Ti4SSe7 (P3m1, no. 156) was studied in LDA, where its density of states within about 0.4 eV of the Fermi level equals 0.425 states/eV per atom.

niobium(IV) sulfide (P63/mmc, no. 194) (on the lattice of NbSe2) was studied in HSE06+D3(BJ), where its density of states within about 0.4 eV of the Fermi level equals 0.520 states/eV per atom.

SrTaO2 (C2/m, no. 12) was studied in PBEsol, where its density of states within about 0.4 eV of the Fermi level equals 0.492 states/eV per atom and its highest zone-centre vibration of the computed cell equals 430.3 cm⁻¹.

Within rev-vdW-DF2, Ta2RhAu (P4/mmm, no. 123) is found to have a density of states within about 0.4 eV of the Fermi level of 0.634 states/eV per atom.

Within r²SCAN+SOC, Li4Rh4PbSi3 (I4mm) is found to have a density of states within about 0.4 eV of the Fermi level of 0.217 states/eV per atom.

Zr8Fe3Ge (P422, no. 89) was studied in PBEsol, where its density of states within about 0.4 eV of the Fermi level equals 1.317 states/eV per atom, its spin polarisation near the Fermi level equals -3.14 %, its shear modulus (Hill average) equals 25.59 GPa, its Young's modulus (Hill average) equals 71.38 GPa, its elastic constant C11 equals 163.8 GPa and its elastic constant C12 equals 104.3 GPa.

Within r²SCAN+D3(BJ), Mo3SnS7Te (P3m1) (-0.5% uniaxial strain along [1-100]) is found to have a density of states within about 0.4 eV of the Fermi level of 0.080 states/eV per atom, an energy relative to the unstrained cell of 0.280 meV/atom and a uniaxial stress, positive in tension of -0.900 GPa.

Lu3ScTi2Co6 (Cm, no. 8) was studied in r²SCAN (remark: doubtful), where its density of states within about 0.4 eV of the Fermi level equals 0.428 states/eV per atom, its spin polarisation near the Fermi level equals 30.36 %, its largest spin moment on one atom equals 1.264 μB and its energy of mixing from Sc2TiCo3 and Lu2TiCo3 in the Cmmm structure equals 5.044 meV/atom.

Fe2InB2 (Cmmm, no. 65) was studied in PBEsol+SOC, where its density of states within about 0.4 eV of the Fermi level equals 0.479 states/eV per atom, its largest spin moment on one atom equals 1.148 μB and its largest orbital moment on one atom, in size equals 0.020 μB.

Within PBEsol, SnMo3Se8 (R-3, no. 148) is found to have a density of states within about 0.4 eV of the Fermi level of 0.683 states/eV per atom, a spin polarisation near the Fermi level of -10.44 %, a shear modulus (Hill average) of 52.89 GPa, a Young's modulus (Hill average) of 134.1 GPa, an elastic constant C11 of 155.3 GPa and an elastic constant C12 of 56.21 GPa.

Within AM05, W5MoN6 (P3m1) is found to have a density of states within about 0.4 eV of the Fermi level of 0.660 states/eV per atom.

CuSiS3 (Pmma, no. 51) was studied in rVV10, where its density of states within about 0.4 eV of the Fermi level equals 0.377 states/eV per atom, its shear modulus (Hill average) equals 12.99 GPa, its Young's modulus (Hill average) equals 34.26 GPa, its highest zone-centre vibration of the computed cell equals 512.8 cm⁻¹ and its Poisson's ratio (Hill average) equals 0.319.

Hf8Ag2CuNi (I4/mmm, no. 139) was studied in HSE06, where its density of states within about 0.4 eV of the Fermi level equals 0.412 states/eV per atom.

Within TM, Mn9Co2Pt (P-3m1, no. 164) is found to have a density of states within about 0.4 eV of the Fermi level of 1.342 states/eV per atom.

vanadium(IV) oxide(R) was studied in r²SCAN, where its density of states within about 0.4 eV of the Fermi level equals 0.463 states/eV per atom, its spin polarisation near the Fermi level equals 99.58 % and its largest spin moment on one atom equals 0.960 μB.

GaAl5N5P (P3m1, no. 156) (+3% biaxial strain in the (0001) plane) was studied in HSE06, where its density of states within about 0.4 eV of the Fermi level equals 0.016 states/eV per atom.

niobium(IV) selenide (C2/m, no. 12) was studied in rev-vdW-DF2, where its density of states within about 0.4 eV of the Fermi level equals 0.557 states/eV per atom.

K2GaBC2 (C2/m, no. 12) was studied in r²SCAN+D3(BJ), where its density of states within about 0.4 eV of the Fermi level equals 0.133 states/eV per atom and its energy of mixing from KBC and KGaC in the P63/mmc structure equals 115.2 meV/atom.

Within PBEsol, Rb2KPdCl4F2 (C2/m, no. 12) is found to have a density of states within about 0.4 eV of the Fermi level of 0.311 states/eV per atom and a highest zone-centre vibration of the computed cell of 492.9 cm⁻¹.

Ta2HfSnSe8 (C2/m, no. 12) was studied in r²SCAN+D3(BJ), where its density of states within about 0.4 eV of the Fermi level equals 0.315 states/eV per atom and its highest zone-centre vibration of the computed cell equals 225.3 cm⁻¹.

NbPd2Zn (Fmmm) (on the lattice of VPd2Zn) was studied in LDA, where its density of states within about 0.4 eV of the Fermi level equals 0.775 states/eV per atom.

Os2AlInO8 (P-1, no. 2) was studied in PBEsol+SOC, where its density of states within about 0.4 eV of the Fermi level equals 0.495 states/eV per atom, its largest spin moment on one atom equals 0.482 μB, its largest orbital moment on one atom, in size equals 0.014 μB and its energy of mixing from OsAlO4 and OsInO4 in the P21/c structure equals 19.97 meV/atom.

YMnRuSi2 (I-4m2, no. 119) was studied in vdW-DF-cx, where its density of states within about 0.4 eV of the Fermi level equals 0.515 states/eV per atom, its spin polarisation near the Fermi level equals -14.94 % and its largest spin moment on one atom equals 2.572 μB.

Within SG4, YSc2Rh3Ni3In3 (Imm2, no. 44) is found to have a density of states within about 0.4 eV of the Fermi level of 0.649 states/eV per atom and an energy of mixing from ScRhNiIn and YRhNiIn in the F-43m structure of 3.420 meV/atom.